Computed values

RPBE on rescaled r²SCAN geometries run on hexagonal titanium diboride (space group P6/mmm, No. 191), chlorine trapped by the titanium vacancy, Cl next to 6 B and 2 Ti, including the vacancy's formation, Cl taken from HCl with release of H2, removed Ti referred to the pure element (remark: not checked against measurements) finished: heat of solution without zero-point correction = 11.14 eV, solution energy with zero-point vibrational energy (ZPVE) evaluated at the r2SCAN level = 11.15 eV
HSE06 run on O interstitial near the amorphous HfO2/amorphous In2O3 interface, 2.9 Å into the amorphous In2O3 from interface 2, bonded to 1 Hf + 2 In at charge +1, bonded to 4 In at charge -2 (remark: one site in one model; one charge is only metastable; the glass itself may hold the carrier; the defect moves or rebonds away from this site; not converged with the cell's size; this method missed its lab check; includes rebonding) finished: configuration-coordinate difference ΔQ between the 0 and -2 charge states = 29.4 amu^½ Å
ωB97X-D3(BJ) run on the gas-phase protolysis Rh(CH2CHCHCH2)Cp + CH3SH → Rh(CH2CHCHCH2)(CH3S) + CpH finished: change in entropy from reactants to products at 298 K and 1 bar = 12.1 J/(mol K), zero-point energy difference (products minus reactants) = 1.8 kJ/mol
LAK on r²SCAN geometries run on amorphous indium gallium zinc oxide with an atomic ratio of In:Ga:Zn = 3:2:1, Ga atom (bonded to 4 O; 3.05 Å from the defect) at interstitial H (charge -1; as H on metal; nearest metals In at 1.8 Å, Ga at 2.0 Å, Zn at 2.0 Å, Ga at 2.8 Å and Ga at 3.1 Å) (remark: such values missed their lab check; a learned potential made the glass; usually not the lowest form at this charge; the sign means little, as η is near 1) finished: ⁷¹Ga QCC (C_Q) = -19.7 MHz
DD-PBE0 on HSE06 geometries run on bixbyite diindium trioxide, Cd_In, charge 0, spin 1/2, on the In site with 6 O at a mean 2.19 Å, about C2 symmetry finished: total cadmium spin population = 0.09 electrons, total indium spin population = -0.03 electrons, total oxygen spin population = 0.94 electrons
transition-state theory on rev-vdW-DF2 with r²SCAN+rVV10's prefactor run on Ag single adatom on hydroxylated α-Al2O3 (0001), bridging OH density 15.3 nm⁻² (remark: the same calculation in r2SCAN+rVV10 missed its lab check on barriers) finished: Γ_hop per path in the second easiest direction at 25 °C = 2.9e+07 s⁻¹, Γ_hop per path in the second easiest direction at 100 °C = 2.6e+08 s⁻¹, Γ_hop per path in the second easiest direction at 250 °C = 3.1e+09 s⁻¹, Γ_hop per path in the second easiest direction at 400 °C = 1.2e+10 s⁻¹
HSE06 on r²SCAN geometries run on cubic elemental silicon (space group Fd-3m, No. 227), substitutional Cd on the Si site at the 90° Shockley partial dislocation, Burgers vector 1/6⟨112⟩, line along ⟨110⟩, glide plane (111), core structure: glide set, with the single-period reconstruction, one defect per 15.4 Å of line (remark: the same calculation in r2SCAN missed its lab check) finished: segregation energy from the bulk (charge state -1) to the dislocation core (charge state 0), Fermi level at mid-gap, sign chosen so that positive means attraction = 1.35 eV, binding energy to the dislocation in charge state 0 (positive = attractive) = 1.46 eV, binding energy to the dislocation in charge state -1 (positive = attractive) = 1.09 eV, binding energy to the dislocation in charge state -2 (positive = attractive) = 1.00 eV
DD-RSH-CAM run on cubic ordered Ga0.875Al0.125As (space group F-43m, No. 216), Si_As, an ordered alloy, on the 16e site with 4 Ga neighbours at a mean 2.46 Å (remark: spin-orbit coupling matters here, and is left out; may be too deep; this method missed its lab check) finished: charge-state transition level (0/1−) referenced to the VBM = 0.20 eV, charge-state transition level (0/1−) under the CBM = 1.51 eV
HSE06 run on monoclinic ZrO2 (space group P21/c), La on Zr's site next to a vacancy of O, charge -2, spin 1/2, on the O site with 3 Zr at a mean 2.09 Å, about C1 symmetry, nucleus: O with 4 Zr at 2.15 to 2.25 Å, 2.2 Å from the atom with the most spin finished: isotropic hyperfine parameter a for ¹⁷O = -0.01 MHz, A_dip(¹⁷O) (A∥ = A_iso + 2A_dip) = -4.72 MHz, ¹⁷O NQCC = 0.22 MHz, electric field gradient asymmetry parameter = 0.36, Voronoi spin population of the atom = 0.057 electrons, p-projected spin magnetization within the atom's PAW sphere = 0.010 electrons
binary-encounter-Bethe (BEB) theory on G0W0 levels//ωB97X-D3(BJ) run on gaseous RhCp(vtms)(CO), name: carbonyl(cyclopentadienyl)(vinyltrimethylsilane)rhodium (remark: not checked against measurements) finished: total ionisation cross section σ_ion for 50 eV electrons = 38.9 Å², total ionisation cross section σ_ion for 70 eV electrons = 40.9 Å², total ionisation cross section σ_ion for 100 eV electrons = 39.6 Å², total ionisation cross section σ_ion for 200 eV electrons = 31.3 Å², total ionisation cross section σ_ion for 500 eV electrons = 18.4 Å², total ionisation cross section σ_ion for 1000 eV electrons = 11.1 Å²
ωB97X-D3(BJ) run on Ir(acac)(cod) + H2O2 → Ir(OOH)(cod) + Hacac (gas phase), Hacac: acetylacetone (enol), acac: acetylacetonate, cod: 1,5-cyclooctadiene (remark: a species has a lower, rearranged form; a species is a high-lying singlet, not what would really form) finished: length of the new iridium–oxygen bond in the first reaction product = 1.98 Å, MBO of the newly formed Ir–O bond in product 1 = 0.90, Hirshfeld stockholder charge on the first product's iridium atom = 0.21 e
binary-encounter-Bethe (BEB) theory on Hartree-Fock orbitals with an ωB97M-V threshold run on gaseous Se(NEtMe)2, name: bis(ethylmethylamido)selenium (remark: not checked against measurements) finished: electron energy at the peak of the ionisation cross section = 74 eV
r²SCAN ΔSCF on r²SCAN+rVV10 geometries run on bare wurtzite ZnO(10-10) surface, O atom (bonded to H and C, and to Zn of the surface; donating an H bond to O) of intact adsorbed MeOH, coverage 0.75 per nm² (remark: not checked against measurements) finished: ΔBE(O 1s) vs. O bonded to H and C in MeOH(g) = -1.03 eV, initial-state part of the O 1s shift (relative to O bonded to H and C in gaseous MeOH) = 1.24 eV, final-state (screening) part of the O 1s shift (relative to O bonded to H and C in gaseous MeOH) = -2.27 eV
r²SCAN molecular dynamics run on BN (space group F-43m), recoiling N atom, bonded to 4 B, 184-atom cell at 0 K, kicked about 3° off [110], 33° from pointing at a bonded neighbour, on a line that passes 0.1 Å from the N atom 2.5 Å ahead finished: peak displacement of the struck atom (11.9 eV recoil) = 0.83 Å, peak displacement of the struck atom (17.2 eV recoil) = 1.07 Å, peak displacement of the struck atom (20.6 eV recoil) = 1.25 Å, peak displacement of the struck atom (24.8 eV recoil) = 1.58 Å, peak displacement of the struck atom (27.1 eV recoil) = 2.28 Å, peak displacement of the struck atom (29.7 eV recoil) = 2.49 Å
HSE06 ΔSCF run on o-Hf0.5Zr0.5O2(100) on a-SiO2, O atom (bonded to 2 Hf at 1.99 to 2.66 Å and 1 Zr at 2.02 Å; 2.9 Å from the defect's centre; 3.1 Å into the orthorhombic Hf0.5Zr0.5O2 from the interface) at an O vacancy (charge 0; 4.5 Å into the orthorhombic Hf0.5Zr0.5O2 from the interface) in a stack (remark: atoms' shifts narrowly missed their lab check; one small model of the interface; the alloy is an ordered stand-in) finished: ΔEB(O 1s) relative to the mean defect-free o-Hf0.5Zr0.5O2 line = -0.81 eV
RPBE ΔSCF on r²SCAN+rVV10 geometries run on W(110)-(2×1) with 0.5 ML of O in threefold hollow sites, N atom (in NH2; bonded to 2 H, and to 2 W of the surface) of the adsorbed product of the step NH3 → NH2* + H* (NH3 dissociates at a bond to H), coverage 0.88 per nm² (remark: its lab check passed, but had no case like this; the product may have lower forms) finished: EB(N 1s) (EF = 0, calibrated to one experimental line) = 398.24 eV